r2SCAN+U predicts that Li4FePtO6 (space group C2) has a shortest Fe–O bond length of 1.98 Å, a shortest Pt–O bond length of 2.00 Å and a shortest Li–O bond length of 2.06 Å.
r2SCAN+U predicts that Rb4UBr7 (space group C2/m) has a shortest U–Br bond length of 2.87 Å and a shortest Rb–Br bond length of 3.25 Å.
r²SCAN predicts that La6Mg5Ga (space group Cmmm) has a shortest La–Ga bond length of 3.29 Å and a shortest La–Mg bond length of 3.36 Å.
r²SCAN predicts that Ba2ZnAl2 (space group Immm) has a shortest Zn–Al bond length of 2.55 Å and a shortest Ba–Al bond length of 3.62 Å.